We ran OFR2 on BaPdSi3 [I4mm] and found that its volume is 20 Å³ per atom.
We ran optB88-vdW on ordered PbS0.6Se0.4 [R-3m, rhombohedral] (-4.5% axial strain in the [0001] direction) and found that its volume is 29 Å³ per atom.
We ran DFT-PBEsol on Ga3N2P [I-4m2, tetragonal] and found that its density of states within about 0.2 eV of the Fermi level is 0.064 states/eV per atom.
We ran DFT-PBEsol on RbSiH3 [P21/m] and found that its transverse speed of sound in a polycrystal is 1.829 km/s and its elastic Debye temperature is 234.5 K.
We ran DFT-r2SCAN on fluorite-type CoSi2 (+1% equibiaxial strain in (001)) and found that its density is 5.051 g/cm³, its mean distance to the nearest neighbour is 2.308 Å, its shortest distance from Co to its first shell of neighbours is 2.308 Å, its longest distance from Co to its first shell of neighbours is 2.308 Å and its strain normal to the (001) plane is -1.170 %. Experimentally, unstrained CoSi2 (Fm-3m) has a density of 4.9 g/cm³ (300 K).
When Mg2LaZnP3 [P63/mmc, hexagonal] is calculated with DFT-HSE06, the elastic constant C13 is 33.15 GPa, the elastic constant C33 is 121.8 GPa, the elastic constant C44 is 29.41 GPa, the Poisson's ratio (Hill average) is 0.255, the longitudinal speed of sound in a polycrystal is 5.800 km/s and the transverse speed of sound in a polycrystal is 3.326 km/s.
We ran QSGW on MgCN2 [R-3m] and found that its calculated smallest direct gap is 7.464 eV.
We ran DFT-r2SCAN on CaAg2SeTe [P3m1, trigonal] and found that its lowest optical phonon at the zone centre (negative if imaginary) is 54.99 cm⁻¹.
When TaIrPtNi [I-4m2, tetragonal] is calculated with DFT-PBEsol, the bulk modulus is 295 GPa.
We ran DFT-r2SCAN on CaO (-0.8% equibiaxial strain in (111)) and found that its lattice constant a is 4.777 Å, its density is 3.418 g/cm³, its mean distance to the nearest neighbour is 2.388 Å, its shortest distance from O to its first shell of neighbours is 2.388 Å, its longest distance from O to its first shell of neighbours is 2.388 Å and its strain normal to the (111) plane is 0.461 %. As measured, unstrained CaO (Fm-3m) has a density of 3.37 g/cm³ (298 K). As measured, unstrained CaO (face-centred cubic, Fm-3m) has a = 4.797 Å.
We ran DFT-PBEsol on WPt3 [Pm-3m] and found that its lowest optical phonon at the zone centre (negative if imaginary) is 103.2 cm⁻¹.
When InAsO4 [Cmmm, orthorhombic] is calculated with DFT-PBEsol, the lowest optical phonon at the zone centre (negative if imaginary) is 57.26 cm⁻¹.